DFT results

* Sr6Cd5 [I4/mmm], (001) surface: DFT (r2SCAN) (remark: on (001), N next to Sr, H to Cd and Sr) E_FS(NH3 dissociation, adjacent fragments, r²SCAN) -1.43 eV
* Heusler Co2VAl(110) slab: DFT (r2SCAN) (remark: on (110), next to Co and V) E_FS(NH3 dissociation, adjacent fragments, r²SCAN) -1.52 eV
* Ba4O3(100) slab [Pm-3m, cubic]: DFT (r2SCAN) (remark: on the BaO side of (100), N next to Ba, H to O) E_FS(NH3 dissociation, adjacent fragments, r²SCAN) -0.51 eV
* Li3Ca2 [R-3m], (0001) surface: DFT (r2SCAN) (remark: on (0001), next to Ca and Li) E_FS(NH3 dissociation, adjacent fragments, r²SCAN) -2.12 eV
* SrZnIn3 [I4mm], (112) surface: DFT (r2SCAN) (remark: on the Zn side of (112), N next to Sr and Zn, H to In, Sr and Zn) E_FS(NH3 dissociation, adjacent fragments, r²SCAN) -0.51 eV
* MnCo2Ga4(0001) slab [R-3m, rhombohedral]: DFT (r2SCAN) (remark: on (0001), next to Ga) E_FS(NH3 dissociation, adjacent fragments, r²SCAN) -0.38 eV
* HfTiC2 [R-3m], (10-14) surface: DFT (r2SCAN) (remark: on (10−14), N next to Hf, H to C) E_FS(NH3 dissociation, adjacent fragments, r²SCAN) -0.58 eV
* Sc3Ge7(010) slab [Cmmm, orthorhombic]: DFT (r2SCAN) (remark: on the Sc side of (010), next to Sc) E_FS(NH3 dissociation, adjacent fragments, r²SCAN) -0.82 eV
* V3GaC2 [P63/mmc], (10-10) surface: DFT (r2SCAN) (remark: on (10−10), N next to V, H to Ga and V) E_FS(NH3 dissociation, adjacent fragments, r²SCAN) -0.71 eV
* Ba5In2O2 [C2/m], (010) surface: DFT (r2SCAN) (remark: on (010), N next to Ba, H to O) E_FS(NH3 dissociation, adjacent fragments, r²SCAN) -0.20 eV
* FeSiB(131) slab [Cmcm, orthorhombic]: DFT (r2SCAN) (remark: on (131), N next to Si, H to Fe and Si) E_FS(NH3 dissociation, adjacent fragments, r²SCAN) -0.99 eV
* PrCuGe2(131) slab [Cmcm, orthorhombic]: DFT (r2SCAN) (remark: on (131), N next to Cu and Pr, H to Ge) E_FS(NH3 dissociation, adjacent fragments, r²SCAN) -0.29 eV
* YNi4P2(211) slab [P4_2/mnm, tetragonal]: DFT (r2SCAN) (remark: on (211), N next to Ni and Y, H to Ni) E_FS(NH3 dissociation, adjacent fragments, r²SCAN) -1.62 eV
* ordered Hf0.25Ti0.75N(201) slab [Cmmm, orthorhombic]: DFT (r2SCAN) (remark: on (201), N next to Hf, H to N) E_FS(NH3 dissociation, adjacent fragments, r²SCAN) -0.50 eV
* CaNiAl4(001) slab [Pmma, orthorhombic]: DFT (r2SCAN) (remark: on (001), N next to Ca, H to Al) E_FS(NH3 dissociation, adjacent fragments, r²SCAN) -1.49 eV
* YCoSn(101) slab [Pnma, orthorhombic]: DFT (r2SCAN) (remark: on (101), next to Co and Y) E_FS(NH3 dissociation, adjacent fragments, r²SCAN) -1.68 eV
* CaAg6Ga2 [P4/mmm], (102) surface: DFT (r2SCAN) (remark: on (102), next to Ca and Ga) E_FS(NH3 dissociation, adjacent fragments, r²SCAN) -0.81 eV
* BaIn4(100) slab [I4/mmm, tetragonal]: DFT (r2SCAN) (remark: on (100), next to Ba and In) E_FS(NH3 dissociation, adjacent fragments, r²SCAN) -0.37 eV
* Hf4NbN4(310) slab [I4/m, tetragonal]: DFT (r2SCAN) (remark: on (310), next to Hf and Nb) E_FS(NH3 dissociation, adjacent fragments, r²SCAN) -1.64 eV
* BaCu2Ga3 [Cmcm], (110) surface: DFT (r2SCAN) (remark: on the Ba side of (110), N next to Ba, H to Cu) E_FS(NH3 dissociation, adjacent fragments, r²SCAN) -0.59 eV
* Fe3ZnC(10-11) slab [R-3m, rhombohedral]: DFT (r2SCAN) (remark: on the FeZn side of (10−11), next to Fe and Zn) E_FS(NH3 dissociation, adjacent fragments, r²SCAN) -1.26 eV
* SrGaGe(10-14) slab [P6_3/mmc, hexagonal]: DFT (r2SCAN) (remark: on (10−14), N next to Sr, H to Ge) E_FS(NH3 dissociation, adjacent fragments, r²SCAN) -0.40 eV
* MnFe2Ge3(001) slab [Cmmm, orthorhombic]: DFT (r2SCAN) (remark: on the MnFe2Ge side of (001), next to Fe and Mn) E_FS(NH3 dissociation, adjacent fragments, r²SCAN) -0.81 eV